Computed values

crystal & symmetry & functional & remark & heat of formation [eV per atom] & experiment \\
\hline
rock-salt SrS & Fm-3m & BEEF-vdW & - & -2.26 & formation enthalpy = -108.3 kcal/mol (298 K) \\
NaCl-type strontium monoselenide & - & BLYP & - & -2.18 & formation enthalpy = -1.999 eV/atom (298 K) \\
Hf$_{3}$Ge$_{2}$ & P4/mbm, No. 127 & B3LYP & - & -0.61 & - \\
FeTe$_{2}$O$_{5}$Br & P2$_{1}$/c, No. 14 & r²SCAN+rVV10, corrected for spin-orbit coupling & - & -1.18 & - \\
vacancy-ordered double perovskite rubidium hexabromotellurate(IV) & Fm$\bar{3}$m, No. 225 & DFT-HSE06 & - & -1.13 & - \\
thallium selenide iodide & P4/mnc, No. 128 & RPBE & it relaxed far from the starting structure & -0.66 & formation enthalpy = -609.7 kJ/mol (298 K, EMF) \\
lanthanum dititanate & P2$_{1}$, No. 4 & r²SCAN+D4 & - & -3.70 & - \\
ε-iron monosilicide & P2$_{1}$3, No. 198 & BEEF-vdW, with its ensemble's spread & - & -0.44 & formation enthalpy = -19 kcal/mol (298 K) \\
Ag2Mo2O7 & P-1 & revPBE+D3 & - & -1.30 & - \\
lacunar spinel Nb$_{4}$GaS$_{8}$ & - & revTPSS & - & -1.05 & - \\
C15 Rh$_{2}$Lu & Fd$\bar{3}$m, No. 227 & revPBE+D3 & - & -0.71 & - \\
B1 ytterbium monotelluride & - & revPBE & - & -1.51 & - \\
In$_{3}$AgK$_{2}$Se$_{6}$ & C2/c, No. 15 & BLYP & - & -0.81 & - \\
HfAg & P4/nmm & HSEsol & - & -0.13 & - \\
pyrochlore yttrium dititanate & Fd$\bar{3}$m, No. 227 & rVV10 & - & -3.57 & formation enthalpy = -3874 kJ/mol (298 K) \\
CrPdO$_{2}$ & R$\bar{3}$m, No. 166 & r²SCAN+D4 & - & -1.74 & - \\